DFT results

| crystal | symmetry | method | remark | heat of formation [eV per atom] |
|---|---|---|---|---|
| PtNiGa2 | P4/mmm | AM05 | - | -0.47 |
| TeSiO4 | Cmmm | PBE+D3 | doubtful: it includes the strain energy of another functional's geometry | -1.42 |
| Sr3AsCl3 | Pm-3m | PBE+D3 | doubtful: it includes the strain energy of another functional's geometry | -2.12 |
| ordered Ga0.8Al0.2P0.4Sb0.6 | R3m | PET-OMat-S (machine-learned potential) | - | -0.18 |
| rock-salt ZrO | Fm-3m | r²SCAN | - | -2.45 |
| K5NaS3 | P-62m | r²SCAN | doubtful: it includes the strain energy of another functional's geometry | -1.08 |
| HfZrGe2O8 | I-4 | GGA-PBE | - | -2.56 |
| Mg3B2O6 | Pnnm | PBE+D3 | doubtful: it includes the strain energy of another functional's geometry | -2.83 |
| LuScO3 | P3m1 | WC | - | -3.65 |
| TaAlN2 | P-3m1 | SevenNet-l3i5 (machine-learned potential) | - | -1.01 |
| HfSnSi2O8 | Immm | MACE-MPA-0 (machine-learned potential) | - | -2.63 |
| ZnIr | Pm-3m | PET-OMat-S (machine-learned potential) | - | -0.12 |
| ordered Sn0.2Si0.8C | P3m1 | r²SCAN | doubtful: it includes the strain energy of another functional's geometry | -0.02 |
| NbRu3O8 | Cmmm | MACE-MPA-0 (machine-learned potential) | - | -1.54 |
| Ni5CuAl6 | Cmmm | DFT-LDA | doubtful: it includes the strain energy of another functional's geometry | -0.62 |
| ordered Cd0.25Zn0.75O | Amm2 | SevenNet-l3i5 (machine-learned potential) | - | -1.28 |